Calculated properties

Zn5Mg2STe6 in R3m by HSE => theoretical band gap Eg 1.43 eV